Density: calculated and measured

Ca(OH)2 (P-3m1). Calculations give 2.16 g/cm³ with GGA-PBE, 2.36 g/cm³ with HSE06+D3 and 2.2 g/cm³ with HSE. Measurements give 2.2415 g/cm³ (portlandite (CdI2 type), 299 K, X-ray density) and 2.241 g/cm³ (portlandite, 299 K, X-ray cell volume).

MnP-type FeAs (Pnma). Calculations give 7.75 g/cm³ with r²SCAN, 8.024 g/cm³ with GGA-PBE and 8.41 g/cm³ with GGA-PBEsol. Measurements give 7.83 g/cm³ and 7.85 g/cm³ (300 K).

edgarite (FeNb3S6). Calculations give 5.23 g/cm³ with GGA-PBE. In the lab it is 4.98 g/cm³ (edgarite) and 4.99 g/cm³ (X-ray).

Li4SnS4 (Pnma). Calculations give 2.56 g/cm³ with r²SCAN. Measurements give 2.552 g/cm³ (orthorhombic, X-ray density) and 2.6 g/cm³ (orthorhombic, 100 K, X-ray density).